the reaction Ir(Cp)* → Ir(cyclo[CCHCHCHCH])* + H* on Ir(111) | harmonic transition-state theory on RPBE//rev-vdW-DF2 | lg(k$_{fwd}$/s⁻¹) at 200 °C -5.1 | lg(k$_{fwd}$/s⁻¹) at 300 °C -2.1 | lg(k$_{fwd}$/s⁻¹) at 400 °C 0.0 | log₁₀(k_−1/s⁻¹), reverse step, per site with θ = 1 for each reacting adsorbate, T = 300 °C 10.4
H atom transfer from adsorbed HCHO to the Al-terminated Al$_{3}$Ta(110) surface, leaving HCO* | harmonic transition-state theory on optB88-vdW//rev-vdW-DF2 (remark: the same calculation in rev-vdW-DF2 missed its lab check on barriers) | lg(k$_{fwd}$/s⁻¹) at 200 °C 4.1 | lg(k$_{fwd}$/s⁻¹) at 300 °C 5.8 | lg(k$_{fwd}$/s⁻¹) at 400 °C 6.9 | common logarithm of the reaction probability per molecule striking the surface from the gas at 300 °C 0.0
surface reaction HCHO_ads → CH$_{2}$_ads + O_ads on IrAl(110), Al/Ir termination | harmonic transition-state theory on r2SCAN+rVV10//rev-vdW-DF2 (remark: the same calculation in rev-vdW-DF2 missed its lab check on barriers) | lg(k$_{fwd}$/s⁻¹) at 200 °C 8.5 | lg(k$_{fwd}$/s⁻¹) at 300 °C 9.3 | lg(k$_{fwd}$/s⁻¹) at 400 °C 9.9 | log₁₀(k_−1/s⁻¹), reverse step, per site with θ = 1 for each reacting adsorbate, T = 300 °C 5.0 | common logarithm of the reaction probability per molecule striking the surface from the gas at 300 °C 0.0
H transfer from adsorbed NH$_{2}$ to the Mo/Si-terminated tetragonal MoSi$_{2}$(110) surface to give NH* and H* | harmonic transition-state theory on r2SCAN+rVV10//rev-vdW-DF2 (remark: the same calculation in rev-vdW-DF2 missed its lab check on barriers; a much lower path may exist) | lg(k$_{fwd}$/s⁻¹) at 200 °C 2.2 | lg(k$_{fwd}$/s⁻¹) at 300 °C 4.1 | lg(k$_{fwd}$/s⁻¹) at 400 °C 5.5 | log₁₀(k_−1/s⁻¹), reverse step, per site with θ = 1 for each reacting adsorbate, T = 300 °C -0.6
reaction CH$_{3}$C(CH$_{2}$)N* + O* → CH$_{3}$C(CH)N* + OH* on the Mo(111) surface | harmonic transition-state theory on optB88-vdW//rev-vdW-DF2 (remark: the same calculation in rev-vdW-DF2 missed its lab check on barriers) | log10 k$_{fwd}$ (s⁻¹ per site, unit coverages) at 200 °C 4.3 | log10 k$_{fwd}$ (s⁻¹ per site, unit coverages) at 300 °C 5.8 | log10 k$_{fwd}$ (s⁻¹ per site, unit coverages) at 400 °C 6.9 | log₁₀(k_−1/s⁻¹), reverse step, per site with θ = 1 for each reacting adsorbate, T = 300 °C 5.2
the reaction CH3CH(CH3)NH* → CH3CH(CH3)N* + H* on Ni/Si-terminated NiSi(111) | harmonic transition-state theory on rev-vdW-DF2 (remark: this method missed its lab check on barriers) | lg(k$_{fwd}$/s⁻¹) at 200 °C 6.6 | lg(k$_{fwd}$/s⁻¹) at 300 °C 7.6 | lg(k$_{fwd}$/s⁻¹) at 400 °C 8.4 | log₁₀(k_−1/s⁻¹), reverse step, per site with θ = 1 for each reacting adsorbate, T = 300 °C 4.4
surface reaction Ta(HCl)(NH)Cl$_{4}$* → Ta(NH)Cl$_{4}$* + HCl* on the N termination of ε-phase TaN(10$\bar{1}$1) | harmonic transition-state theory on r2SCAN+rVV10//rev-vdW-DF2 (remark: the same calculation in rev-vdW-DF2 missed its lab check on barriers; a lower path, on which other bonds change too, may exist; a reactant or product has no intact minimum; further bonds break past the saddle) | lg(k$_{fwd}$/s⁻¹) at 200 °C 6.0 | lg(k$_{fwd}$/s⁻¹) at 300 °C 7.2 | lg(k$_{fwd}$/s⁻¹) at 400 °C 8.0
the reaction SiH* → H* + Si* on Co/Si-terminated CoSi(100) | harmonic transition-state theory on optB88-vdW//rev-vdW-DF2 (remark: the same calculation in rev-vdW-DF2 missed its lab check on barriers) | lg(k$_{fwd}$/s⁻¹) at 200 °C 12.7 | lg(k$_{fwd}$/s⁻¹) at 300 °C 12.8 | lg(k$_{fwd}$/s⁻¹) at 400 °C 12.8 | log₁₀(k_−1/s⁻¹), reverse step, per site with θ = 1 for each reacting adsorbate, T = 300 °C 12.8
the reaction CCCCC* → CCC* + C2* on Si-terminated TaSi2(10-12) | harmonic transition-state theory on rev-vdW-DF2 (remark: this method missed its lab check on barriers; the surface itself rearranges) | lg(k$_{fwd}$/s⁻¹) at 200 °C 4.2 | lg(k$_{fwd}$/s⁻¹) at 300 °C 5.8 | lg(k$_{fwd}$/s⁻¹) at 400 °C 7.0 | log₁₀(k_−1/s⁻¹), reverse step, per site with θ = 1 for each reacting adsorbate, T = 300 °C 2.7
Ti(HF)(NH)F$_{2}$* dissociation into Ti(NH)F$_{2}$* and HF* on the N/Ti-terminated TiN(100) surface | harmonic transition-state theory on optB88-vdW//rev-vdW-DF2 (remark: the same calculation in rev-vdW-DF2 missed its lab check on barriers; freeing the products takes more than this barrier; no saddle, as the path falls straight to the products; a reactant or product has no intact minimum) | lg(k$_{fwd}$/s⁻¹) at 200 °C 11.6 | lg(k$_{fwd}$/s⁻¹) at 300 °C 11.9 | lg(k$_{fwd}$/s⁻¹) at 400 °C 12.1
SiHCl$_{3}$* → SiCl$_{3}$* + H* on the Si/Ti-terminated C54-TiSi$_{2}$(131) surface (lattice parameters a < b < c) | harmonic transition-state theory on optB88-vdW//rev-vdW-DF2 (remark: the same calculation in rev-vdW-DF2 missed its lab check on barriers; further bonds break past the saddle) | lg(k$_{fwd}$/s⁻¹) at 200 °C 12.2 | lg(k$_{fwd}$/s⁻¹) at 300 °C 12.4 | lg(k$_{fwd}$/s⁻¹) at 400 °C 12.5 | log₁₀(k_−1/s⁻¹), reverse step, per site with θ = 1 for each reacting adsorbate, T = 300 °C 1.4 | common logarithm of the reaction probability per molecule striking the surface from the gas at 300 °C 0.0
reaction Ir(EtCp)(cod)* → Ir(cyclo[CCH2CH2CHCHCH2CH2CH])(EtCp)* + H* on Si-terminated IrSi(011) (axes b < a < c), cod: 1,5-cyclooctadiene | harmonic transition-state theory on RPBE//rev-vdW-DF2 (remark: the barrier may be too low, as DFT didn't follow the whole path; the barrier may be far too high, as the path may not begin at the reactant's lowest pose; the reactant is unbound in this method, so this means little) | lg(k$_{fwd}$/s⁻¹) at 200 °C 12.8 | lg(k$_{fwd}$/s⁻¹) at 300 °C 12.8 | lg(k$_{fwd}$/s⁻¹) at 400 °C 12.8
the reaction (CH3)3CNH2* + O* → CH3C(CH2)(CH3)NH2* + OH* on Ru(0001) | harmonic transition-state theory on r2SCAN+rVV10//rev-vdW-DF2 (remark: the same calculation in rev-vdW-DF2 missed its lab check on barriers) | log10 k$_{fwd}$ (s⁻¹ per site, unit coverages) at 200 °C -2.6 | log10 k$_{fwd}$ (s⁻¹ per site, unit coverages) at 300 °C 0.0 | log10 k$_{fwd}$ (s⁻¹ per site, unit coverages) at 400 °C 1.9 | log₁₀(k_−1/s⁻¹), reverse step, per site with θ = 1 for each reacting adsorbate, T = 300 °C 3.6
reaction Si2* → 2 Si* on Ni-terminated δ-Ni2Si(100) (axes b < a < c) | harmonic transition-state theory on r2SCAN+rVV10//rev-vdW-DF2 (remark: the same calculation in rev-vdW-DF2 missed its lab check on barriers; the saddle has no imaginary mode on a rigid slab) | lg(k$_{fwd}$/s⁻¹) at 200 °C 7.9 | lg(k$_{fwd}$/s⁻¹) at 300 °C 8.8 | lg(k$_{fwd}$/s⁻¹) at 400 °C 9.4
BHCl* → BCl* + H* on Cu(111) | harmonic transition-state theory on rev-vdW-DF2 (remark: this method missed its lab check on barriers) | lg(k$_{fwd}$/s⁻¹) at 200 °C 9.9 | lg(k$_{fwd}$/s⁻¹) at 300 °C 10.5 | lg(k$_{fwd}$/s⁻¹) at 400 °C 10.9 | log₁₀(k_−1/s⁻¹), reverse step, per site with θ = 1 for each reacting adsorbate, T = 300 °C 10.0
elementary step Al(CH$_{3}$CH(CH$_{2}$)CH$_{3}$)2* + ScI$_{3}$* → Al(CH$_{3}$CH(CH$_{2}$)CH$_{3}$)2I* + ScI$_{2}$* on Al$_{3}$Sc(111) with mixed Al/Sc termination | harmonic transition-state theory on optB88-vdW//rev-vdW-DF2 (remark: the same calculation in rev-vdW-DF2 missed its lab check on barriers; close to its periodic image, so may depend on the cell's size) | log10 k$_{fwd}$ (s⁻¹ per site, unit coverages) at 200 °C -2.3 | log10 k$_{fwd}$ (s⁻¹ per site, unit coverages) at 300 °C 0.3 | log10 k$_{fwd}$ (s⁻¹ per site, unit coverages) at 400 °C 2.2